r2SCAN run on W impurity at the fcc Cu Σ9 (221)[1-10] symmetric tilt GB, solute coverage 1.3 atoms/nm² (remark: this method missed its lab check) finished: minimum segregation energy over all sites, relative to the most stable bulk Cu site (negative if bound) = -0.18 eV